{"compound": "SrCa2Cu9", "space_group": "#12", "system": "(100) slab, 4.2 Å thick", "method": "HISS", "remark": "doubtful", "work function [eV]": 3.16}
{"compound": "Cs3YF6", "space_group": "#2", "system": "substitutional chlorine impurity at the fluorine site (site 1 of 3), site fraction 1/18", "method": "SevenNet-l3i5 (machine-learned potential)", "substitution energy [eV]": 1.91}
{"compound": "Ba2Au3Ge", "space_group": "#25", "system": "neutral missing barium atom (next to 8 Au and 4 Ge), 24 atoms/cell", "method": "r2SCAN+D3(BJ)", "D(E) averaged from about 0.4 eV below to about 0.4 eV above E_F [states/eV per atom]": 0.423}
{"compound": "Hf2Ti2BiSb", "space_group": "I4mm", "method": "vdW-DF3-opt1", "remark": "doubtful: it includes the strain energy of another functional's geometry", "formation energy per atom [eV per atom]": -0.35}
{"compound": "YPd5Ga", "space_group": "P4/mmm", "system": "Sn substituting for Ga, 1 in 4", "method": "DFT (PBEsol)", "substitution energy [eV]": 0.06}
{"compound": "Pt4S4Se3Te", "space_group": "#156", "method": "r2SCAN+rVV10", "D(E) averaged from about 0.4 eV below to about 0.4 eV above E_F [states/eV per atom]": 0.152}
{"compound": "La3Y3PSb5", "space_group": "#1", "method": "DFT (r2SCAN)", "D(E) averaged from about 0.4 eV below to about 0.4 eV above E_F [states/eV per atom]": 0.129, "excess enthalpy over a mechanical mixture of C2/m La6PSb5 and C2/m Y6PSb5 [meV atom⁻¹]": 13.91}
{"compound": "SnGe6Se3Te4", "space_group": "#8", "system": "neutral missing germanium atom (site 4 of 6), 42 atoms/cell", "method": "r2SCAN+rVV10", "theoretical largest energy gap near the Fermi level [eV]": 0.526, "theoretical E_LUMO − E_HOMO [eV]": 0.000}
{"compound": "Ga3AlN2As2", "space_group": "P1", "method": "DFT (r2SCAN)", "remark": "doubtful: the average over energy may be far from the value at the Fermi level itself, and can even change the other way", "D(E) averaged from about 0.4 eV below to about 0.4 eV above E_F [states/eV per atom]": 0.075}
{"compound": "MgScPt", "space_group": "#157", "system": "substitutional palladium impurity at the platinum site (next to 6 Mg and 3 Sc), site fraction 1/18", "method": "DFT (r2SCAN)", "a [Å]": 7.092, "cell length c [Å]": 3.901, "average bond length at the dopant site (9 nearest neighbors) [Å]": 2.744, "change in cell volume per atom [%]": 0.015}
{"compound": "MgZnIn", "space_group": "#187", "system": "(11-20) slab, 6.9 Å thick", "method": "DFT (LDA)", "remark": "doubtful: it includes the strain energy of another functional's geometry", "surface energy per unit area [J m⁻²]": 0.77}
{"compound": "CuFeBr2I2", "space_group": "#5", "method": "hybrid DFT (HSE06)", "remark": "not the ground state", "theoretical largest energy gap near the Fermi level [eV]": 1.607, "theoretical E_LUMO − E_HOMO [eV]": 1.607, "max. atomic spin moment m_s [μB]": 3.905}